LaPtCu4 [P-6m2]
functional: r²SCAN
shear modulus: 40.1 GPa
Young's modulus: 109 GPa
Poisson ratio: 0.36
density: 10 g/cm³
hydrostatic bulk modulus: 125 GPa
universal anisotropy index: 0.18